low cristobalite (SiO2) by DFT-PBE => ΔE relative to P213 -3.02 meV per atom
Cd4SSeTe2 (Pm), at 1.5 GPa by DFT-PBE => a 6.230 Å, b lattice parameter 4.435 Å, cell length c 8.899 Å, calculated density 5.511 g/cc, mean nearest-neighbour (NN) spacing 2.645 Å, min. Cd–1NN distance 2.551 Å
CaAgO2 (#67), ε_[001] = +2.4%, uniaxial by DFT-PBEsol => calculated band gap Eg 0.0 eV
Bi2O2BrI (#99) by PBE+D3 => second-order elastic constant C33 33.07 GPa, second-order elastic constant C44 16.89 GPa, Poisson's ratio (Hill) 0.256